NaCaGd2Y3O5Br2Cl4 [#8]
functional: r²SCAN
net magnetic moment μ: 0.00 μ_B/atom

SrAg2SnO4 [#12]
functional: r²SCAN
net magnetic moment μ: 0.00 μ_B/atom

Co5Pd3 [#47]
functional: r²SCAN
remark: the magnetic order is undecided
net magnetic moment μ: 1.30 μ_B/atom

Nb2SeO6 [#3]
functional: r²SCAN+rVV10
net magnetic moment μ: 0.00 μ_B/atom

MgRu [#123]
functional: r²SCAN
remark: the magnetic order is undecided
net magnetic moment μ: 0.00 μ_B/atom

Co4Pd [#166]
functional: r²SCAN+rVV10
net magnetic moment μ: 1.54 μ_B/atom

Mn2Fe2OsF15 [#15]
functional: r²SCAN+U
net magnetic moment μ: 0.00 μ_B/atom

SrMgIn2O5 [P21]
functional: r²SCAN
net magnetic moment μ: 0.00 μ_B/atom

Mn13Pd7Ga [#5]
functional: r²SCAN
remark: the magnetic order is undecided
net magnetic moment μ: 0.18 μ_B/atom

Au2Se [#224]
functional: r²SCAN+rVV10
net magnetic moment μ: 0.00 μ_B/atom

Li2NiSn [#216]
functional: r²SCAN
net magnetic moment μ: 0.00 μ_B/atom

ludwigite-type Ni2MnO2(BO3)
functional: r²SCAN+U
net magnetic moment μ: 0.00 μ_B/atom

Ag2Cu2O2(SeO3) [#2]
functional: r²SCAN+rVV10
net magnetic moment μ: 0.00 μ_B/atom

FeB3O6 [#194]
functional: r²SCAN+U
net magnetic moment μ: 0.00 μ_B/atom

Fe2Pd3Ge3 [#193]
functional: r²SCAN
net magnetic moment μ: 0.00 μ_B/atom

KBa5Hf4RuTcO18 [P2/m]
functional: r²SCAN
net magnetic moment μ: 0.00 μ_B/atom

MoO2 [#141]
functional: r²SCAN+U
net magnetic moment μ: 0.67 μ_B/atom

C16TeS2 [P-1]
functional: r²SCAN+rVV10
net magnetic moment μ: 0.00 μ_B/atom

Mg2Al2O5 [#38]
functional: r²SCAN
net magnetic moment μ: 0.00 μ_B/atom

Ag24Au5 [#217]
functional: r²SCAN
net magnetic moment μ: 0.00 μ_B/atom

Ba3IrO5 [#139]
functional: r²SCAN
net magnetic moment μ: 0.00 μ_B/atom

rock-salt RbF [#225]
functional: r²SCAN
net magnetic moment μ: 0.00 μ_B/atom

ScTi2C2N [#139]
functional: r²SCAN
net magnetic moment μ: 0.00 μ_B/atom

TiVMn3Sn [#156]
functional: GGA-PBEsol
net magnetic moment μ: 0.33 μ_B/atom

MoF3 [#167]
functional: r²SCAN+U
net magnetic moment μ: 0.00 μ_B/atom

LiPN2 [#33]
functional: r²SCAN
net magnetic moment μ: 0.00 μ_B/atom

CoGe7 [#2]
functional: r²SCAN
net magnetic moment μ: 0.00 μ_B/atom

Be2AlPN4 [#31]
functional: r²SCAN
net magnetic moment μ: 0.00 μ_B/atom

SrCl2 [#58]
functional: r²SCAN
net magnetic moment μ: 0.00 μ_B/atom

GeO2 [I-42d]
functional: r²SCAN
net magnetic moment μ: 0.00 μ_B/atom

Ni2PtO4 [#91]
functional: r²SCAN+U
net magnetic moment μ: 0.00 μ_B/atom

Ba3Sc4O9 [#163]
functional: HSE06
net magnetic moment μ: 0.00 μ_B/atom